Calculated properties

When RuNbO4 (#65) is calculated with r²SCAN, the formation energy from the elements is -2.05 eV per atom. When Na2Si2S5 (#63) is calculated with HSE, the computed minimum direct energy gap is 4.53 eV. We ran r²SCAN on CdGaSbTe (R3m) and found that its computed minimum direct energy gap is 0.25 eV. We ran HSE on Th2S3-type Ti2O3 and found that its lattice thermal conductivity (LTC) along the highest-LTC direction, HSE06-BTE, 300 K is 28.05 W/m·K. We ran r²SCAN on Gd2Ni2O5 (#123) and found that its formation energy from the elements is -2.36 eV per atom. We ran r²SCAN with the gap of HSE06, with independent particles on GaSiO3 (#96) and found that its largest principal refractive index in the long-wavelength limit is 1.78 and its Wemple–DiDomenico oscillator energy is 9.1 eV. We ran r²SCAN on the (111) face of TiWB2 (#38) and found that its E_surf is 3.30 J/m^2. When the (101) face of TiNiSi-type LaPdSn is calculated with GGA-PBEsol, the workfunction is 2.88 eV. When ThScSn (#139) is calculated with GGA-PBEsol, the D_calc is 8.14 g cm⁻³, the decomposition energy (negative if stable) is 58 meV per atom and the total density of states (TDOS) at EF is 1.53 per eV per atom. We ran Meep, on r²SCAN with the gap of HSE06 on La2SiO5 (#14) and found that its wire-grid polarisation extinction ratio for 193 nm light is 1.9 dB and its optical transmission through the wire-grid polarizer (WGP) at 193 nm is 86 %. When ZrSnO4 (#65) is calculated with HSE, the high-frequency dielectric constant is 4.07, the lowest zone-center optical phonon frequency is 134 cm-1 and the max. Gamma-point phonon frequency (incl. LO/TO splitting) is 775 cm-1. When Pu4C2Cl5 (#71) is calculated with r²SCAN, the bulk elastic modulus is 41 GPa. When BaGa2SiSe6 (P1) is calculated with r²SCAN, the lattice contribution to the thermal conductivity along a at 300 K (Boltzmann transport, r2SCAN functional) is 0.68 W/m·K, the phonon thermal conductivity along b at 300 K from r²SCAN Boltzmann transport calculations is 0.75 W/m·K, the lattice thermal conductivity along [001] at 300 K obtained by solving the BTE with r2SCAN force constants is 0.68 W/m·K, the phonon MFP at 50% of cumulative κL at 300 K from the Boltzmann transport equation with r2SCAN is 14.1 nm, the Tr(κL)/3 of the isotopically pure material at 300 K (BTE, r2SCAN functional) is 0.73 W/m·K and the τ_4ph⁻¹/τ_tot⁻¹ for heat-carrying modes (r2SCAN-BTE, T = 300 K) is 13.7 %. When the (111) face of Os3Sn7 (#229) is calculated with r²SCAN, the workfunction is 4.37 eV. When L12 TiAl3 (Pm-3m) is calculated with anisotropic Eliashberg theory in r²SCAN, the r2SCAN superconducting critical temperature from the anisotropic Eliashberg equations with any spin–orbit coupling (SOC) correction applied is 0.2 K. When Mg4Se3S (#160) is calculated with r²SCAN+rVV10, the hydrostatic piezoelectric charge coefficient is 0.1 pC/N, the minimum principal piezoelectric strain coefficient for a field along the polar axis is -2.8 pC/N, the largest shear piezoelectric strain constant is 9.8 pC/N and the max. thickness-shear k² is 4.2 %. We ran r²SCAN+rVV10 on La3Mg7In4 (#12) and found that its V/N is 26.1 Å³ per atom. When the (201) face of MgAg6Cd (#25) is calculated with r²SCAN, the E_surf is 0.92 J/m^2. When CaO (#221) is calculated with r²SCAN+rVV10, the formation energy from the elements is -2.83 eV per atom. Experiment gives CaO (Fm-3m) a formation enthalpy of -635.09 kJ/mol. When Pt5AlSb (#123) is calculated with r²SCAN, the V/N is 16.7 Å³ per atom. When ZnGa2TeSe3 (P2/m) is calculated with HSE06, with r²SCAN's spin-orbit correction, the computed photodiode band gap is 1.13 eV. We ran HSE on Hg4Se3S (#154) and found that its computed band-gap energy is 1.97 eV. When body-centered cubic Mo is calculated with r²SCAN, the formation energy from the elements is 0.00 eV per atom. We ran r²SCAN+rVV10 on Nb4GaC3 (#194) and found that its G-modulus is 153 GPa and its E-modulus is 377 GPa.